Computed values

Crystal; Case; Theory; Remark; Result
Ga vacancy with added 2 H near the interface of Al2O3 on As-terminated In0.5Ga0.5As(001); 5.4 Å inside the In0.5Ga0.5As from interface 1, where its top As-terminated (001) surface meets Al2O3; HSE06; "one site in one model; a metastable level; this method missed its lab check"; "thermodynamic charge transition level ε(+1/0) referenced to the In0.5Ga0.5As valence band maximum 0.06 eV; thermodynamic charge transition level ε(0/-1) referenced to the In0.5Ga0.5As valence band maximum 0.00 eV"
As vacancy near the pseudomorphic In0.5Ga0.5As/InP(001) interface; at a depth of 9.6 Å in the In0.5Ga0.5As from interface 2, with 2 Ga + 2 In as nearest neighbors; r2SCAN; "one site in one model; one charge is only metastable; the defect moves or rebonds away from this site; not converged with the cell's size; the same calculation in HSE06 missed its lab check"; "thermodynamic charge transition level ε(-1/-3) referenced to the In0.5Ga0.5As valence band maximum 0.79 eV; thermodynamic charge transition level ε(-2/-3) referenced to the In0.5Ga0.5As valence band maximum 0.73 eV"